Cr3Si (Pm-3n), Cd substituting for Cr, 1 in 24 | HSE06 | energy of substitution 3.51 eV
Al2NiSr (R3m, No. 160) | vdW-DF3-opt1 | average DOS within approximately ±0.2 eV of the Fermi level 0.650 states/eV per atom | ⟨v_F⟩ 4.093 10⁵ m/s
MgAg2Zn (Fm-3m), (110) surface, 11.3 Å film | r²SCAN | average nearest-neighbor distance ⟨d_NN⟩ 2.757 Å | film thickness measured between the outermost atomic centers 9.383 Å | shortest nearest-neighbor distance 2.735 Å
NbS (P3m1), Cd substituting for Nb, 1 in 18 | SCAN+rVV10 (remark: doubtful: it includes the strain energy of another functional's geometry) | energy of substitution 2.41 eV
Y6AsSb5(010) surface (C2/m, No. 12), 12.8 Å thick film | PBEsol | work function φ 4.14 eV
Mg2ZnHgSe2Te2 (Amm2) | PBEsol | harmonic mean of the directional hole effective masses 0.219 m_0 | G_VRH 15.31 GPa | Young's modulus E in the Hill approximation 41.27 GPa | Γ-point frequency of the computational cell's topmost phonon branch 284.8 cm^-1 | enthalpy of mixing ΔH_mix from the Amm2 end members Zn3HgSe2Te2 and Mg3HgSe2Te2 10.89 meV atom⁻¹ | Poisson's ratio (Voigt–Reuss–Hill average) 0.348
BiSnAu(110) surface (F-43m, No. 216), 9.7 Å thick film | r²SCAN (remark: doubtful) | average DOS within approximately ±0.2 eV of the Fermi level 0.441 states/eV per atom
RhCo5Pt2 (I4/mmm), neutral Pt-on-Co antisite (next to 8 Co and 4 Pt), 32-atom cell | PBEsol | average nearest-neighbor outward relaxation at the defect site 0.057 Å | maximum host-atom displacement 0.062 Å
Hf3Zr2S4Se6 (Cm), sheet, 1 layer | r2SCAN+D3(BJ)+SOC | ionisation energy 5.98 eV
Co2Fe3CrY2C2 (Fmmm, No. 69) | PET-OMat-S (machine-learned potential) | K_0 150 GPa
RhSr3N3(0001) surface (P63/m, No. 176), 13.1 Å thick film | r2SCAN+SOC | average DOS within approximately ±0.2 eV of the Fermi level 0.804 states/eV per atom
BaPt2GeBi(100) surface (P21/m, No. 11), 9.5 Å thick film | r2SCAN+SOC | work function φ 3.44 eV
Ni4Pt3Co (Cm, No. 8), Ga replacing Pt (Ga_Pt) (site 3 of 3), 1 out of 12 | PBEsol | lattice parameter a 15.15 Å | b-axis length 3.692 Å | c-axis lattice parameter 3.596 Å | mean distance between the dopant and its 12 nearest neighbours 2.567 Å | relative change in volume per atom -0.603 %
SnNi2Hf2(100) surface (P42/mnm, No. 136), 7.0 Å thick film | PBEsol | theoretical E_gap 0.00 eV
BiScBa2O2Te3 (Cm, No. 8) | SevenNet-0 (machine-learned potential) | transverse sound velocity v_t of the polycrystalline aggregate 1.528 km s⁻¹ | θ_D^el 164.6 K
CrAu6In (P4/mmm), neutral Au-on-In antisite, 32-atom cell | r2SCAN+rVV10 (remark: not the ground state) | average DOS within approximately ±0.4 eV of the Fermi level 0.354 states/eV per atom | spin polarization ratio near the Fermi energy 2.81 % | total spin moment m_s of the cell 17.1 μ_B | maximum local spin moment 3.976 μ_B
LaPd4In2 (I4/mmm) | r2SCAN+SOC | formation energy -0.76 eV/atom
AlIrTcTa(110) surface (F-43m, No. 216), 6.5 Å thick film | r²SCAN | average nearest-neighbor distance ⟨d_NN⟩ 2.612 Å | film thickness measured between the outermost atomic centers 4.607 Å | shortest nearest-neighbor distance 2.580 Å
Rb2Cu2HfTe4 (C2/m), As substituting for Te (3-fold site), 4.17% As | SOGGA | average DOS within approximately ±0.4 eV of the Fermi level 0.175 states/eV per atom
Pd6SrSb4 (P-6m2, No. 187), Eu replacing Sr (Eu_Sr), 1 out of 6 | r²SCAN (remark: doubtful: it includes the strain energy of another functional's geometry) | energy of substitution -0.28 eV
Tl2LaP2S7 (C2/m, No. 12), neutral Cu in an interstitial position (Cu_i), pure-element reservoirs, 24-atom supercell | PBEsol | defect formation energy 1.25 eV
Au2PtIrBa6 (R3, No. 146) | TM | average DOS within approximately ±0.4 eV of the Fermi level 0.671 states/eV per atom
Y8GeP3Te4 (R-3m, No. 166), I replacing Te (I_Te) (site 1 of 2), 1 out of 8 | LDA (remark: doubtful: it includes the strain energy of another functional's geometry) | energy of substitution 0.46 eV
SnSr2O4 (P42/ncm, No. 138) | r2SCAN+D3(BJ)-ATM | formation energy -2.70 eV/atom